## NiSiV₆ (space group Pm-3)
DFT (PBE) results
crystallographic density Dx: 6.321 g cm⁻³
average nearest-neighbor distance ⟨dNN⟩: 2.406 Å
unit-cell edge length a: 4.689 Å
average distance from the Ni site to its 12 nearest neighbors: 2.619 Å

## ordered GaSb₀.₇₅As₀.₂₅ (space group P-43m)
DFT (PBEsol) results
crystallographic density Dx: 5.517 g cm⁻³
average nearest-neighbor distance ⟨dNN⟩: 2.554 Å
unit-cell edge length a: 6.004 Å
average distance from the Ga site to its 4 nearest neighbors: 2.601 Å

## BaO₂SSn (space group P4/mmm)
DFT (PBEsol) results
crystallographic density Dx: 5.995 g cm⁻³
average nearest-neighbor distance ⟨dNN⟩: 2.362 Å
unit-cell edge length a: 4.225 Å
cell length c: 4.967 Å
average distance from the Sn site to its 4 nearest neighbors: 2.112 Å

## C₃Si₃Sn₂ (space group Cm)
r2SCAN meta-GGA results
crystallographic density Dx: 4.842 g cm⁻³
average nearest-neighbor distance ⟨dNN⟩: 1.912 Å
unit-cell edge length a: 11.42 Å
cell length b: 3.470 Å
cell length c: 6.241 Å
β angle of the conventional unit cell: 97.26 °

## O₄VW (space group Cmmm)
DFT (PBE) results
crystallographic density Dx: 7.614 g cm⁻³
average nearest-neighbor distance ⟨dNN⟩: 1.967 Å
unit-cell edge length a: 6.644 Å
cell length b: 6.853 Å
cell length c: 2.862 Å
average distance from the W site to its 6 nearest neighbors: 1.997 Å

## MgSeO4 (space group Cmcm)
DFT (PBEsol) results
crystallographic density Dx: 3.792 g cm⁻³
average nearest-neighbor distance ⟨dNN⟩: 1.713 Å
unit-cell edge length a: 5.439 Å
cell length b: 8.223 Å
cell length c: 6.550 Å
average distance from the Mg site to its 6 nearest neighbors: 2.106 Å

## CFHgKO₃ (space group P-6m2)
r2SCAN meta-GGA results
crystallographic density Dx: 5.113 g cm⁻³
average nearest-neighbor distance ⟨dNN⟩: 1.791 Å
unit-cell edge length a: 5.125 Å
cell length c: 4.551 Å
average distance from the Hg site to its 2 nearest neighbors: 2.275 Å

## Mo₇Nb (space group Im-3m)
DFT (PBE) results
crystallographic density Dx: 9.924 g cm⁻³
average nearest-neighbor distance ⟨dNN⟩: 2.749 Å
unit-cell edge length a: 6.348 Å
average distance from the Mo site to its 8 nearest neighbors: 2.749 Å

## ordered In₀.₅Al₀.₅As₀.₃₇₅Sb₀.₆₂₅ (space group Pmm2)
DFT (PBEsol) results
crystallographic density Dx: 4.965 g cm⁻³
average nearest-neighbor distance ⟨dNN⟩: 2.625 Å
unit-cell edge length a: 4.359 Å
cell length b: 4.371 Å
cell length c: 24.59 Å
average distance from the Al site to its 4 nearest neighbors: 2.609 Å

## InO₃Sc (space group R32), R32-ordered, unlike-pair fraction 12%
DFT (PBEsol) results
crystallographic density Dx: 5.666 g cm⁻³
average nearest-neighbor distance ⟨dNN⟩: 2.084 Å
unit-cell edge length a: 5.417 Å
cell length c: 28.75 Å

## LuO₆ScTi₂ (space group P-3m1)
DFT (PBE) results
crystallographic density Dx: 5.673 g cm⁻³
average nearest-neighbor distance ⟨dNN⟩: 2.033 Å
unit-cell edge length a: 3.385 Å
cell length c: 12.15 Å
average distance from the Ti site to its 5 nearest neighbors: 1.984 Å

## BrI₅K₂Si (space group I4mm)
DFT (PBEsol) results
crystallographic density Dx: 4.131 g cm⁻³
average nearest-neighbor distance ⟨dNN⟩: 2.861 Å
unit-cell edge length a: 7.873 Å
cell length c: 10.64 Å
average distance from the K site to its 12 nearest neighbors: 3.882 Å